Computed values

Crystal & System & Method & Remark & Mean molybdenum Born dynamical charge along c [e] \\
\hline
rutile TiO2 with 2 Al for Ti and 1 Mo for Ti in 8 formula units & lowest arrangement found, stress-free, space group Imm2, the ideal rutile cell's axes a ≤ b & PBEsol on r²SCAN+rVV10 geometries & not checked against measurements; functionals give different space groups & 8.75 \\